Simulation summary

Crystal; Case; Functional; Remark; Cation ⟨q_Bader⟩ in cation layer 1 [e]; Cation ⟨q_Bader⟩ in cation layer 2 [e]; Cation ⟨q_Bader⟩ in cation layer 3 [e]; Cation ⟨q_Bader⟩ in cation layer 4 [e]; Cation ⟨q_Bader⟩ in cation layer 5 [e]; Cation ⟨q_Bader⟩ in cation layer 6 [e]
a shorted capacitor of polar (Pca21) ZrO2 (001) between IrAl(110) electrodes; 8 cation planes thick, CsCl-type IrAl strained to fit the film, abrupt single-domain model, polarization counted from cubic fluorite, planes counted from the interface that the polarization points away from; r²SCAN+rVV10; not checked against measurements; 2.54; 2.68; 2.68; 2.68; 2.68; 2.68
short-circuited Pd/KNbO3/Pd heterostructure (tetragonal P4mm film, all layers (001)-oriented); 17 cation planes thick, ending in NbO2, fcc Pd strained to fit the film, abrupt single-domain model, planes counted from the interface that the polarization points away from; r²SCAN+rVV10; not checked against measurements; 2.65; 0.83; 2.85; 0.83; 2.86; 0.83
shorted KNbO3 FeCAP (P4mm phase, (001) orientation) with SrO-terminated SrNbO3(001) on both sides; 17 cation planes thick, ending in NbO2, cubic perovskite SrNbO3 strained to fit the film, abrupt single-domain model, planes counted from the interface that the polarization points away from; r²SCAN+rVV10; not checked against measurements; 2.72; 0.83; 2.79; 0.83; 2.82; 0.83
a shorted capacitor of polar (Pca21) Hf0.5Zr0.5O2 (111) between Ru(0001) electrodes; 6 cation planes thick, ordered alloy, hcp Ru strained to fit the film, abrupt single-domain model, polarization counted from cubic fluorite, with 1/4 O added for each outermost cation at its top interface, polarized toward the top interface, planes counted from the interface that the polarization points away from; r²SCAN+rVV10; not checked against measurements; 2.57; 2.67; 2.67; 2.67; 2.67; 2.58
a shorted capacitor of wurtzite Al0.67Sc0.33N (0001) between Al(111) electrodes; 8 cation planes thick, ordered alloy with zigzag chains of the rarer cation, fcc Al strained to fit the film, abrupt single-domain model, with 1/3 N removed and 1/3 O added for each outermost cation at its top interface, polarized away from the top interface, planes counted from the interface that the polarization points away from; r²SCAN+rVV10; not checked against measurements; 2.24; 2.24; 2.23; 2.23; 2.23; 2.23
TiN/o-Hf0.5Zr0.5O2/TiN stack in short circuit ((001)-oriented Pca2_1 film, Ti-terminated (111) electrodes); 10 cation planes thick, ordered alloy, rock-salt TiN strained to fit the film, abrupt single-domain model, polarization counted from cubic fluorite, planes counted from the interface that the polarization points away from; r²SCAN+rVV10; "not checked against measurements; the film became distorted at an interface"; 2.19; 2.67; 2.67; 2.67; 2.67; 2.67
(001)-oriented ferroelectric BaTiO3 film (P4mm) sandwiched between short-circuited cobalt-terminated CoAl(001) electrodes; 16 cation planes thick, ending in TiO2 below and BaO above, CsCl-type CoAl strained to fit the film, abrupt single-domain model, polarized away from the top interface, planes counted from the interface that the polarization points away from; r²SCAN+rVV10; not checked against measurements; 1.43; 2.28; 1.56; 2.30; 1.56; 2.30
a shorted capacitor of tetragonal (P4mm) BaTiO3 (001) between VN(001) electrodes; 17 cation planes thick, ending in TiO2, rock-salt VN strained to fit the film, abrupt single-domain model, planes counted from the interface that the polarization points away from; r²SCAN+rVV10; not checked against measurements; 2.23; 1.57; 2.29; 1.56; 2.29; 1.56